## BaPdCuSi (R3m)
PET-OMat-S (machine-learned potential) results
energy of formation: -0.5 eV per atom

## CsRb3Ba4As2Sb2 (I4mm)
HSE06 hybrid DFT results
energy of formation: -0.8 eV per atom

## tetragonal Y$_5$AgIn$_4$ (P4/mmm)
DFT (PBEsol) results
energy of formation: -0.5 eV per atom

## tetragonal Zr$_5$Zn (P4/mmm)
DFT-LDA results
energy of formation: -0.1 eV per atom